La2RhAu in Amm2 was studied in DFT-r2SCAN, where its absorption of a small sphere in water (400 to 700 nm) equals 18 μm²/μm³ and its absorption of a small sphere in water (700 to 1350 nm) equals 6.3 μm²/μm³. cubic HfSc7 in Fm-3m was studied in DFT-r2SCAN, where its absorption of a small sphere in water (400 to 700 nm) equals 24 μm²/μm³ and its absorption of a small sphere in water (700 to 1350 nm) equals 6.5 μm²/μm³. cubic Mn3GeC in Pm-3m was studied in DFT-r2SCAN, where its absorption of a small sphere in water (400 to 700 nm) equals 15 μm²/μm³ and its absorption of a small sphere in water (700 to 1350 nm) equals 4.9 μm²/μm³. Within DFT-r2SCAN, orthorhombic Pt2YLaGe4 in Immm is found to have an absorption of a small sphere in water (400 to 700 nm) of 13 μm²/μm³ and an absorption of a small sphere in water (700 to 1350 nm) of 6.0 μm²/μm³.